{"compound": "Rh(NH3)2(H2O)4³⁺ (aq)", "system": "octahedral structure, 2S + 1 = 1", "method": "ωB97M-V/SMD//B3LYP-D4 with no outer waters", "Wiberg bond order from Rh to ammonia": 0.53, "lowest Wiberg bond order from Rh to water": 0.28, "highest Wiberg bond order from Rh to water": 0.35}